Relaxed structures from a DFT study of the etch step SOCl2(g) → Cl (on 1 Ge) + SOCl (on 1 Ge and 1 O) (SOCl2 breaking its S-Cl bond) on bare rutile GeO2(110)

They can include metastable forms, forms that only their symmetry keeps from distorting, and reference structures, such as a clean host or a free molecule. Many lattices were held, and may come from another functional. Learned potentials proposed many of the starting structures, and made any amorphous part.

A slab (2 Cl, 48 Ge, 97 O and 1 S atoms), relaxed in r2SCAN+rVV10 with the first 72 atoms held:
148
Lattice="10.6193 0 0 3.3333 10.0826 0 0 0 27.5" pbc="T T F"
O 6.471 0.84 6
O 8.796 2.521 6
O 11.121 4.201 6
O 2.828 5.881 6
O 5.153 7.562 6
O 7.478 9.242 6
Ge 5.308 0 7.066
Ge 7.633 1.681 7.066
Ge 9.959 3.361 7.066
Ge 12.284 5.041 7.066
Ge 3.99 6.722 7.066
Ge 6.316 8.402 7.066
O 8.778 0.096 7.162
O 4.163 1.584 7.163
O 11.103 1.776 7.162
O 6.489 3.264 7.163
O 2.809 3.457 7.162
O 8.814 4.944 7.163
O 5.135 5.137 7.162
O 11.139 6.625 7.163
O 7.46 6.818 7.162
O 2.846 8.305 7.163
O 9.786 8.498 7.162
O 5.171 9.986 7.163
Ge 10.618 0 7.459
Ge 2.324 1.68 7.459
Ge 4.649 3.361 7.459
Ge 6.975 5.041 7.459
Ge 9.3 6.722 7.459
Ge 11.626 8.402 7.459
O 6.47 0.84 8.44
O 8.796 2.52 8.44
O 11.121 4.2 8.44
O 2.827 5.881 8.44
O 5.153 7.561 8.44
O 7.478 9.242 8.44
O 10.617 0 9.256
O 2.323 1.68 9.256
O 4.649 3.361 9.256
O 6.974 5.041 9.256
O 9.299 6.722 9.256
O 11.625 8.402 9.256
Ge 6.47 0.84 10.282
Ge 8.795 2.52 10.282
Ge 11.121 4.2 10.282
Ge 2.827 5.881 10.282
Ge 5.152 7.561 10.282
Ge 7.478 9.242 10.282
O 8.347 0.692 10.391
O 4.593 0.988 10.39
O 10.672 2.372 10.391
O 6.918 2.668 10.39
O 2.378 4.053 10.391
O 9.244 4.349 10.39
O 4.704 5.733 10.391
O 11.569 6.029 10.39
O 7.029 7.413 10.391
O 3.275 7.71 10.39
O 9.355 9.094 10.391
O 5.601 9.39 10.39
Ge 1.161 0.84 10.512
Ge 3.486 2.52 10.512
Ge 5.811 4.201 10.512
Ge 8.137 5.881 10.512
Ge 10.462 7.562 10.512
Ge 12.788 9.242 10.512
O 10.617 -0.001 11.677
O 2.323 1.68 11.677
O 4.649 3.36 11.677
O 6.974 5.041 11.677
O 9.3 6.721 11.677
O 11.625 8.402 11.677
O 11.114 4.196 12.247
O 2.827 5.882 12.245
O 5.152 7.562 12.245
O 7.485 9.247 12.247
O 6.477 0.844 12.262
O 8.79 2.515 12.263
Ge 5.317 0.006 13.427
Ge 9.949 3.354 13.428
Ge 12.281 5.038 13.402
Ge 3.991 6.72 13.413
Ge 6.319 8.403 13.403
O 8.744 0.143 13.547
O 4.199 1.534 13.54
Ge 7.632 1.682 13.457
O 11.067 1.825 13.54
O 6.522 3.217 13.547
O 2.771 3.508 13.531
O 8.849 4.894 13.539
O 5.096 5.191 13.533
O 11.178 6.574 13.532
O 7.423 6.87 13.532
O 2.884 8.252 13.535
O 9.751 8.547 13.541
O 5.207 9.933 13.532
Ge -0.001 0 13.634
Ge 2.324 1.68 13.641
Ge 4.648 3.361 13.646
Ge 6.974 5.042 13.645
Ge 9.3 6.72 13.641
Ge 11.625 8.401 13.634
O 6.466 0.835 14.702
O 8.803 2.523 14.704
O 11.13 4.21 14.661
O 2.828 5.88 14.669
O 5.154 7.56 14.669
O 7.467 9.237 14.661
O 2.325 1.678 15.488
O 4.634 3.375 15.49
O 6.966 5.06 15.49
O 9.302 6.719 15.488
O 11.634 8.387 15.486
O 3.342 10.07 15.485
Ge 6.458 0.841 16.537
Ge 8.799 2.532 16.542
Ge 11.13 4.207 16.452
Ge 2.831 5.879 16.463
Ge 5.154 7.558 16.464
Ge 7.47 9.236 16.452
O 8.316 0.734 16.747
O 4.603 0.925 16.738
O 10.662 2.429 16.715
O 6.947 2.629 16.705
O 9.302 4.321 16.74
O 9.306 9.123 16.713
O 2.344 4.108 16.772
O 4.666 5.788 16.785
O 11.614 5.988 16.773
O 6.989 7.465 16.773
O 3.312 7.661 16.763
Ge 12.795 9.234 16.795
O 5.628 9.336 16.772
Ge 1.165 0.854 16.852
Ge 3.487 2.518 16.859
Ge 5.818 4.193 16.857
Ge 8.14 5.881 16.859
Ge 10.45 7.563 16.852
O 10.598 0.006 17.923
O 2.32 1.683 17.94
O 4.657 3.348 17.933
O 6.985 5.031 17.934
O 9.3 6.725 17.94
O 11.628 8.422 17.924
Cl 8.887 2.639 19.247
Cl 6.322 0.782 19.254
S 8.472 0.51 19.608
O 8.643 0.282 21.003

A slab (2 Cl, 48 Ge, 97 O and 1 S atoms), relaxed in r2SCAN+rVV10 with the first 72 atoms held:
148
Lattice="10.6193 0 0 3.3333 10.0826 0 0 0 27.5" pbc="T T F"
O 6.471 0.84 6
O 8.796 2.521 6
O 11.121 4.201 6
O 2.828 5.881 6
O 5.153 7.562 6
O 7.478 9.242 6
Ge 5.308 0 7.066
Ge 7.633 1.681 7.066
Ge 9.959 3.361 7.066
Ge 12.284 5.041 7.066
Ge 3.99 6.722 7.066
Ge 6.316 8.402 7.066
O 8.778 0.096 7.162
O 4.163 1.584 7.163
O 11.103 1.776 7.162
O 6.489 3.264 7.163
O 2.809 3.457 7.162
O 8.814 4.944 7.163
O 5.135 5.137 7.162
O 11.139 6.625 7.163
O 7.46 6.818 7.162
O 2.846 8.305 7.163
O 9.786 8.498 7.162
O 5.171 9.986 7.163
Ge 10.618 0 7.459
Ge 2.324 1.68 7.459
Ge 4.649 3.361 7.459
Ge 6.975 5.041 7.459
Ge 9.3 6.722 7.459
Ge 11.626 8.402 7.459
O 6.47 0.84 8.44
O 8.796 2.52 8.44
O 11.121 4.2 8.44
O 2.827 5.881 8.44
O 5.153 7.561 8.44
O 7.478 9.242 8.44
O 10.617 0 9.256
O 2.323 1.68 9.256
O 4.649 3.361 9.256
O 6.974 5.041 9.256
O 9.299 6.722 9.256
O 11.625 8.402 9.256
Ge 6.47 0.84 10.282
Ge 8.795 2.52 10.282
Ge 11.121 4.2 10.282
Ge 2.827 5.881 10.282
Ge 5.152 7.561 10.282
Ge 7.478 9.242 10.282
O 8.347 0.692 10.391
O 4.593 0.988 10.39
O 10.672 2.372 10.391
O 6.918 2.668 10.39
O 2.378 4.053 10.391
O 9.244 4.349 10.39
O 4.704 5.733 10.391
O 11.569 6.029 10.39
O 7.029 7.413 10.391
O 3.275 7.71 10.39
O 9.355 9.094 10.391
O 5.601 9.39 10.39
Ge 1.161 0.84 10.512
Ge 3.486 2.52 10.512
Ge 5.811 4.201 10.512
Ge 8.137 5.881 10.512
Ge 10.462 7.562 10.512
Ge 12.788 9.242 10.512
O 10.617 -0.001 11.677
O 2.323 1.68 11.677
O 4.649 3.36 11.677
O 6.974 5.041 11.677
O 9.3 6.721 11.677
O 11.625 8.402 11.677
O 2.824 5.882 12.244
O 5.144 7.565 12.246
O 7.5 9.242 12.244
O 6.497 0.848 12.277
O 8.792 2.5 12.279
O 11.097 4.193 12.254
Ge 5.328 0.02 13.431
Ge 12.276 5.025 13.391
Ge 3.992 6.713 13.417
Ge 6.322 8.405 13.399
O 4.2 1.537 13.535
Ge 7.647 1.698 13.524
O 11.08 1.823 13.538
Ge 9.926 3.336 13.482
O 2.774 3.507 13.532
O 8.841 4.896 13.527
O 5.093 5.193 13.535
O 11.182 6.583 13.543
O 7.416 6.869 13.522
O 2.876 8.245 13.547
O 5.216 9.932 13.51
Ge 0.008 0.005 13.596
O 8.747 0.12 13.582
Ge 2.329 1.679 13.643
O 6.514 3.224 13.554
Ge 4.649 3.36 13.646
Ge 9.292 6.712 13.593
Ge 11.627 8.397 13.615
O 9.763 8.543 13.561
Ge 6.973 5.037 13.653
O 6.455 0.83 14.717
O 11.14 4.23 14.658
O 2.823 5.883 14.667
O 5.143 7.566 14.674
O 7.464 9.233 14.651
O 8.805 2.521 14.758
O 9.277 6.686 15.431
O 3.402 10.064 15.432
O 2.352 1.669 15.492
O 4.626 3.378 15.496
O 6.95 5.06 15.499
O 11.646 8.359 15.571
Ge 11.127 4.204 16.449
Ge 7.469 9.22 16.442
Ge 2.832 5.881 16.458
Ge 5.149 7.561 16.471
Ge 6.472 0.822 16.579
O 9.325 9.072 16.635
O 8.33 0.674 16.668
O 4.608 0.892 16.73
O 10.709 2.431 16.65
O 6.94 2.599 16.699
O 9.319 4.348 16.682
Ge 10.361 7.489 16.689
Ge 12.873 9.325 16.665
Ge 8.819 2.521 16.83
O 2.337 4.128 16.782
O 4.652 5.803 16.799
O 11.61 6.024 16.788
O 6.99 7.451 16.764
O 3.275 7.68 16.787
O 5.632 9.332 16.78
Ge 1.196 0.887 16.867
Ge 3.503 2.509 16.861
Ge 5.827 4.154 16.862
Ge 8.118 5.834 16.868
O 10.607 0.003 17.88
O 4.656 3.339 17.942
O 6.966 5.015 17.945
O 9.295 6.738 17.899
O 2.351 1.686 17.957
O 11.601 8.469 18.049
Cl 8.951 2.573 19.01
Cl 6.364 0.513 19.073
S 11.432 9.08 19.506
O 10.817 8.109 20.348

A slab (2 Cl, 48 Ge, 97 O and 1 S atoms), relaxed in r2SCAN+rVV10 with the first 72 atoms held:
148
Lattice="10.6193 0 0 3.3333 10.0826 0 0 0 27.5" pbc="T T F"
O 6.471 0.84 6
O 8.796 2.521 6
O 11.121 4.201 6
O 2.828 5.881 6
O 5.153 7.562 6
O 7.478 9.242 6
Ge 5.308 0 7.066
Ge 7.633 1.681 7.066
Ge 9.959 3.361 7.066
Ge 12.284 5.041 7.066
Ge 3.99 6.722 7.066
Ge 6.316 8.402 7.066
O 8.778 0.096 7.162
O 4.163 1.584 7.163
O 11.103 1.776 7.162
O 6.489 3.264 7.163
O 2.809 3.457 7.162
O 8.814 4.944 7.163
O 5.135 5.137 7.162
O 11.139 6.625 7.163
O 7.46 6.818 7.162
O 2.846 8.305 7.163
O 9.786 8.498 7.162
O 5.171 9.986 7.163
Ge 10.618 0 7.459
Ge 2.324 1.68 7.459
Ge 4.649 3.361 7.459
Ge 6.975 5.041 7.459
Ge 9.3 6.722 7.459
Ge 11.626 8.402 7.459
O 6.47 0.84 8.44
O 8.796 2.52 8.44
O 11.121 4.2 8.44
O 2.827 5.881 8.44
O 5.153 7.561 8.44
O 7.478 9.242 8.44
O 10.617 0 9.256
O 2.323 1.68 9.256
O 4.649 3.361 9.256
O 6.974 5.041 9.256
O 9.299 6.722 9.256
O 11.625 8.402 9.256
Ge 6.47 0.84 10.282
Ge 8.795 2.52 10.282
Ge 11.121 4.2 10.282
Ge 2.827 5.881 10.282
Ge 5.152 7.561 10.282
Ge 7.478 9.242 10.282
O 8.347 0.692 10.391
O 4.593 0.988 10.39
O 10.672 2.372 10.391
O 6.918 2.668 10.39
O 2.378 4.053 10.391
O 9.244 4.349 10.39
O 4.704 5.733 10.391
O 11.569 6.029 10.39
O 7.029 7.413 10.391
O 3.275 7.71 10.39
O 9.355 9.094 10.391
O 5.601 9.39 10.39
Ge 1.161 0.84 10.512
Ge 3.486 2.52 10.512
Ge 5.811 4.201 10.512
Ge 8.137 5.881 10.512
Ge 10.462 7.562 10.512
Ge 12.788 9.242 10.512
O 10.617 -0.001 11.677
O 2.323 1.68 11.677
O 4.649 3.36 11.677
O 6.974 5.041 11.677
O 9.3 6.721 11.677
O 11.625 8.402 11.677
O 6.469 0.841 12.246
O 8.803 2.528 12.249
O 5.15 7.561 12.245
O 7.477 9.243 12.248
O 11.122 4.204 12.263
O 2.817 5.877 12.254
Ge 5.307 0.002 13.413
Ge 7.637 1.682 13.402
Ge 9.968 3.368 13.44
Ge 12.277 5.034 13.449
Ge 3.984 6.719 13.409
Ge 6.313 8.402 13.41
O 8.74 0.147 13.528
O 4.201 1.531 13.536
O 11.068 1.825 13.541
O 6.526 3.213 13.534
O 2.775 3.505 13.544
O 8.848 4.897 13.545
O 5.098 5.189 13.532
O 11.173 6.578 13.548
O 7.422 6.872 13.531
O 2.882 8.256 13.538
O 9.746 8.552 13.531
O 5.208 9.933 13.536
Ge 10.616 0 13.645
Ge 2.323 1.679 13.647
Ge 4.65 3.361 13.644
Ge 6.972 5.042 13.639
Ge 9.298 6.723 13.637
Ge 11.625 8.404 13.636
O 6.471 0.838 14.67
O 8.787 2.507 14.662
O 11.118 4.199 14.714
O 2.839 5.889 14.675
O 5.158 7.563 14.666
O 7.479 9.242 14.672
O 2.329 1.666 15.493
O 4.66 3.354 15.49
O 6.961 5.051 15.486
O 9.285 6.743 15.486
O 11.616 8.425 15.484
O 13.947 10.08 15.493
Ge 6.467 0.842 16.465
Ge 8.789 2.515 16.453
Ge 2.842 5.882 16.478
Ge 5.16 7.567 16.46
Ge 7.475 9.248 16.467
Ge 11.115 4.196 16.574
O 2.358 4.106 16.707
O 9.247 4.293 16.698
O 11.619 6.008 16.717
O 3.322 7.667 16.75
O 8.302 0.738 16.778
O 4.631 0.937 16.778
O 10.613 2.406 16.75
O 6.952 2.615 16.768
O 4.683 5.792 16.761
Ge 8.134 5.867 16.84
O 7.001 7.468 16.779
Ge 10.463 7.575 16.812
O 9.314 9.144 16.778
O 5.64 9.341 16.777
Ge 1.151 0.848 16.865
Ge 3.479 2.531 16.855
Ge 5.812 4.2 16.859
Ge 12.793 9.241 16.864
O 2.313 1.699 17.936
O 4.646 3.366 17.936
O 6.978 5.041 17.937
O 9.329 6.691 17.921
O 11.623 8.382 17.93
O 3.332 10.077 17.945
O 11.061 4.266 18.715
S 11.326 5.527 19.435
Cl 2.816 5.669 19.472
Cl 11.009 5.009 21.375

A slab (2 Cl, 48 Ge, 97 O and 1 S atoms), relaxed in r2SCAN+rVV10 with the first 72 atoms held:
148
Lattice="10.6193 0 0 3.3333 10.0826 0 0 0 27.5" pbc="T T F"
O 6.471 0.84 6
O 8.796 2.521 6
O 11.121 4.201 6
O 2.828 5.881 6
O 5.153 7.562 6
O 7.478 9.242 6
Ge 5.308 0 7.066
Ge 7.633 1.681 7.066
Ge 9.959 3.361 7.066
Ge 12.284 5.041 7.066
Ge 3.99 6.722 7.066
Ge 6.316 8.402 7.066
O 8.778 0.096 7.162
O 4.163 1.584 7.163
O 11.103 1.776 7.162
O 6.489 3.264 7.163
O 2.809 3.457 7.162
O 8.814 4.944 7.163
O 5.135 5.137 7.162
O 11.139 6.625 7.163
O 7.46 6.818 7.162
O 2.846 8.305 7.163
O 9.786 8.498 7.162
O 5.171 9.986 7.163
Ge 10.618 0 7.459
Ge 2.324 1.68 7.459
Ge 4.649 3.361 7.459
Ge 6.975 5.041 7.459
Ge 9.3 6.722 7.459
Ge 11.626 8.402 7.459
O 6.47 0.84 8.44
O 8.796 2.52 8.44
O 11.121 4.2 8.44
O 2.827 5.881 8.44
O 5.153 7.561 8.44
O 7.478 9.242 8.44
O 10.617 0 9.256
O 2.323 1.68 9.256
O 4.649 3.361 9.256
O 6.974 5.041 9.256
O 9.299 6.722 9.256
O 11.625 8.402 9.256
Ge 6.47 0.84 10.282
Ge 8.795 2.52 10.282
Ge 11.121 4.2 10.282
Ge 2.827 5.881 10.282
Ge 5.152 7.561 10.282
Ge 7.478 9.242 10.282
O 8.347 0.692 10.391
O 4.593 0.988 10.39
O 10.672 2.372 10.391
O 6.918 2.668 10.39
O 2.378 4.053 10.391
O 9.244 4.349 10.39
O 4.704 5.733 10.391
O 11.569 6.029 10.39
O 7.029 7.413 10.391
O 3.275 7.71 10.39
O 9.355 9.094 10.391
O 5.601 9.39 10.39
Ge 1.161 0.84 10.512
Ge 3.486 2.52 10.512
Ge 5.811 4.201 10.512
Ge 8.137 5.881 10.512
Ge 10.462 7.562 10.512
Ge 12.788 9.242 10.512
O 10.617 -0.001 11.677
O 2.323 1.68 11.677
O 4.649 3.36 11.677
O 6.974 5.041 11.677
O 9.3 6.721 11.677
O 11.625 8.402 11.677
O 6.471 0.838 12.245
O 2.818 5.87 12.249
O 5.155 7.561 12.245
O 7.48 9.24 12.249
O 8.809 2.525 12.25
O 11.123 4.197 12.265
Ge 7.637 1.683 13.399
Ge 9.97 3.369 13.45
Ge 12.271 5.032 13.446
Ge 3.987 6.718 13.397
Ge 6.316 8.4 13.415
Ge 8.643 10.081 13.414
O 8.741 0.146 13.536
O 4.202 1.529 13.531
O 6.525 3.212 13.527
O 2.776 3.503 13.549
O 8.849 4.896 13.542
O 5.099 5.189 13.536
O 11.174 6.576 13.542
O 7.422 6.87 13.539
O 2.883 8.253 13.526
O 9.748 8.55 13.539
O 5.211 9.932 13.531
Ge 2.325 1.677 13.638
O 11.07 1.823 13.55
Ge 4.652 3.359 13.635
Ge 6.975 5.04 13.646
Ge 9.301 6.72 13.65
Ge 11.626 8.401 13.645
Ge 3.332 10.078 13.638
O 6.467 0.842 14.67
O 8.776 2.516 14.66
O 11.121 4.205 14.726
O 2.838 5.894 14.657
O 5.152 7.565 14.67
O 7.478 9.243 14.675
O 2.344 1.654 15.489
O 4.672 3.344 15.482
O 6.969 5.039 15.494
O 9.295 6.728 15.496
O 11.628 8.405 15.493
O 3.341 10.053 15.484
Ge 8.789 2.514 16.45
Ge 2.836 5.89 16.443
Ge 6.468 0.835 16.465
Ge 5.158 7.565 16.466
Ge 7.482 9.236 16.47
Ge 11.125 4.19 16.61
O 10.619 2.381 16.673
O 2.387 4.11 16.701
O 9.259 4.278 16.744
O 11.633 5.993 16.747
O 8.307 0.736 16.757
Ge 1.141 0.839 16.826
O 4.624 0.934 16.783
Ge 3.501 2.527 16.811
O 6.95 2.609 16.778
O 4.673 5.787 16.761
O 6.994 7.464 16.776
O 3.322 7.662 16.775
O 9.318 9.144 16.777
O 5.644 9.348 16.786
Ge 5.817 4.202 16.867
Ge 8.147 5.865 16.866
Ge 10.475 7.549 16.864
Ge 12.785 9.239 16.867
O 10.619 0.007 17.935
O 2.288 1.737 17.918
O 4.637 3.36 17.932
O 6.972 5.042 17.945
O 9.314 6.703 17.938
O 11.625 8.402 17.945
O 11.127 4.08 18.668
S 1.64 3.649 19.535
Cl 0.846 2.192 20.701
Cl 1.718 5.189 20.911

A slab (2 Cl, 48 Ge, 97 O and 1 S atoms), relaxed in r2SCAN+rVV10 with the first 72 atoms held:
148
Lattice="10.6193 0 0 3.3333 10.0826 0 0 0 27.5" pbc="T T F"
O 6.471 0.84 6
O 8.796 2.521 6
O 11.121 4.201 6
O 2.828 5.881 6
O 5.153 7.562 6
O 7.478 9.242 6
Ge 5.308 0 7.066
Ge 7.633 1.681 7.066
Ge 9.959 3.361 7.066
Ge 12.284 5.041 7.066
Ge 3.99 6.722 7.066
Ge 6.316 8.402 7.066
O 8.778 0.096 7.162
O 4.163 1.584 7.163
O 11.103 1.776 7.162
O 6.489 3.264 7.163
O 2.809 3.457 7.162
O 8.814 4.944 7.163
O 5.135 5.137 7.162
O 11.139 6.625 7.163
O 7.46 6.818 7.162
O 2.846 8.305 7.163
O 9.786 8.498 7.162
O 5.171 9.986 7.163
Ge 10.618 0 7.459
Ge 2.324 1.68 7.459
Ge 4.649 3.361 7.459
Ge 6.975 5.041 7.459
Ge 9.3 6.722 7.459
Ge 11.626 8.402 7.459
O 6.47 0.84 8.44
O 8.796 2.52 8.44
O 11.121 4.2 8.44
O 2.827 5.881 8.44
O 5.153 7.561 8.44
O 7.478 9.242 8.44
O 10.617 0 9.256
O 2.323 1.68 9.256
O 4.649 3.361 9.256
O 6.974 5.041 9.256
O 9.299 6.722 9.256
O 11.625 8.402 9.256
Ge 6.47 0.84 10.282
Ge 8.795 2.52 10.282
Ge 11.121 4.2 10.282
Ge 2.827 5.881 10.282
Ge 5.152 7.561 10.282
Ge 7.478 9.242 10.282
O 8.347 0.692 10.391
O 4.593 0.988 10.39
O 10.672 2.372 10.391
O 6.918 2.668 10.39
O 2.378 4.053 10.391
O 9.244 4.349 10.39
O 4.704 5.733 10.391
O 11.569 6.029 10.39
O 7.029 7.413 10.391
O 3.275 7.71 10.39
O 9.355 9.094 10.391
O 5.601 9.39 10.39
Ge 1.161 0.84 10.512
Ge 3.486 2.52 10.512
Ge 5.811 4.201 10.512
Ge 8.137 5.881 10.512
Ge 10.462 7.562 10.512
Ge 12.788 9.242 10.512
O 10.617 -0.001 11.677
O 2.323 1.68 11.677
O 4.649 3.36 11.677
O 6.974 5.041 11.677
O 9.3 6.721 11.677
O 11.625 8.402 11.677
O 6.469 0.841 12.245
O 8.804 2.529 12.25
O 2.816 5.876 12.247
O 5.153 7.565 12.244
O 7.477 9.244 12.249
O 11.119 4.201 12.264
Ge 5.308 0.001 13.414
Ge 7.636 1.683 13.4
Ge 9.968 3.368 13.446
Ge 12.272 5.033 13.441
Ge 3.987 6.72 13.396
Ge 6.315 8.403 13.415
O 8.74 0.147 13.53
O 4.201 1.532 13.537
O 11.068 1.825 13.543
O 6.524 3.214 13.535
O 2.774 3.506 13.541
O 8.848 4.897 13.548
O 5.097 5.19 13.529
O 11.174 6.577 13.546
O 7.421 6.872 13.532
O 2.882 8.254 13.535
O 9.747 8.553 13.532
O 5.208 9.934 13.538
Ge 10.616 -0.001 13.645
Ge 2.323 1.681 13.646
Ge 4.649 3.361 13.642
Ge 6.972 5.042 13.644
Ge 9.298 6.723 13.643
Ge 11.624 8.404 13.64
O 6.47 0.839 14.669
O 8.783 2.508 14.661
O 11.125 4.199 14.721
O 2.841 5.887 14.655
O 5.154 7.561 14.669
O 7.479 9.242 14.675
O 2.33 1.675 15.492
O 4.655 3.36 15.49
O 6.957 5.054 15.49
O 9.286 6.742 15.488
O 11.619 8.421 15.488
O 3.33 10.073 15.492
Ge 2.836 5.892 16.438
Ge 6.466 0.841 16.464
Ge 8.787 2.516 16.452
Ge 5.158 7.567 16.464
Ge 7.476 9.245 16.469
Ge 11.112 4.2 16.593
O 10.613 2.4 16.722
O 9.245 4.291 16.703
O 11.623 6.008 16.714
O 8.301 0.741 16.776
O 4.627 0.939 16.777
Ge 3.484 2.53 16.849
O 6.949 2.615 16.767
O 2.37 4.124 16.751
O 4.671 5.792 16.772
O 6.997 7.469 16.783
Ge 10.466 7.566 16.835
O 3.317 7.664 16.764
O 9.315 9.147 16.781
O 5.638 9.344 16.776
Ge 1.147 0.852 16.86
Ge 5.811 4.204 16.862
Ge 8.14 5.871 16.855
Ge 12.787 9.245 16.865
O 2.308 1.708 17.933
O 4.645 3.365 17.94
O 6.974 5.043 17.941
O 9.329 6.696 17.927
O 11.626 8.39 17.938
O 13.95 10.082 17.943
O 11.02 4.158 18.695
S 11.888 5.022 19.525
Cl 2.341 3.747 20.677
Cl 10.652 5.821 20.911
